Crystal  Theory  Result
(11$\bar{2}$3) GB in ruthenium decorated with S in void 3 and missing its tightly packed Ru atom  PET-MAD (a learned potential)  segregation energy per defect -0.832 eV; boundary energy 1.97 J/m²; excess volume 0.865 Å
Σ3 (110) twist grain boundary in Cu with S at interstitial site 1  PET-MAD (a learned potential)  segregation energy per defect -0.433 eV; boundary energy 0.512 J/m²; excess volume 0.856 Å
a Σ17(410) grain boundary in Cu, second form, with its tight atom taken out  PET-MAD (a learned potential)  segregation energy per defect -1.61 eV; boundary energy 0.958 J/m²; excess volume 0.256 Å
(11$\bar{2}$4) grain boundary in Ru (structure 2) with a vacancy at the tight site  PET-MAD (a learned potential)  segregation energy per defect -1.88 eV; boundary energy 1.99 J/m²; excess volume 0.308 Å
second configuration of the Cu Σ19(116) GB with interstitial C at site 1  PET-MAD (a learned potential)  segregation energy per defect -0.23 eV; boundary energy 0.729 J/m²; excess volume 0.285 Å
a (20-21) grain boundary in Ru with O in hole 1 and C in hole 3  PET-MAD (a learned potential)  segregation energy per defect -1.19 eV; boundary energy -0.767 J/m²; excess volume 0.556 Å
2-fold supercell of a Σ3(112) molybdenum boundary with C inserted in cavity 2 and C substituted for Mo at the roomy site  PET-MAD (a learned potential)  segregation energy per defect -0.305 eV; excess volume 0.566 Å
a (20-21) grain boundary in Ru with O in hole 1  PET-MAD (a learned potential)  segregation energy per defect -1.10 eV; boundary energy 0.0908 J/m²; excess volume 0.366 Å
Σ3(112) Mo bicrystal with S inserted at grain-boundary interstitial site 1 (2× supercell)  PET-MAD (a learned potential)  segregation energy per defect 0.334 eV; excess volume 0.670 Å
(31$\bar{4}$0) grain boundary in ruthenium doped interstitially with carbon at position 2  PET-MAD (a learned potential)  segregation energy per defect -0.747 eV; boundary energy 1.26 J/m²; excess volume 0.381 Å
Σ3(111) molybdenum grain boundary with oxygen segregated to interstitial site 1  PET-MAD (a learned potential)  segregation energy per defect -2.36 eV; excess volume 0.385 Å
Ru (10$\bar{1}$4) grain boundary with C at interstitial site 3 and substitutional S at the tight site  PET-MAD (a learned potential)  segregation energy per defect -1.23 eV; boundary energy 0.124 J/m²; excess volume 0.694 Å
a Σ9(221) grain boundary in Mo with its roomy atom taken out  PET-MAD (a learned potential, grain ang: 16, relaxed ang: 12)  segregation energy per defect -0.0946 eV; boundary energy 3.37 J/m²; excess volume 0.742 Å
Σ7 twist (111) grain boundary in Rh with H in hole 1 and S in hole 3 and H for its roomy atom and P for its tight atom  PET-MAD (a learned potential)  segregation energy per defect -0.808 eV; excess volume 0.780 Å
Σ3(111) grain boundary in W with O at interstitial site 1 and Cl at the roomy substitutional site  PET-MAD (a learned potential)  segregation energy per defect -3.40 eV; excess volume 1.91 Å